{"compound": "ordered Rb0.5K0.5Cl (11-20)", "space_group": "#166", "system": "thickness t = 11.3 Å", "method": "GGA-PBE", "valence band maximum below the vacuum level [eV]": 5.53}
{"compound": "Si5C3Ge2", "space_group": "C2", "system": "(100) surface, 11.4 Å film", "method": "GGA-PBE", "remark": "doubtful: it includes the strain energy of another functional's geometry", "γ_surf [J/m2]": 1.55}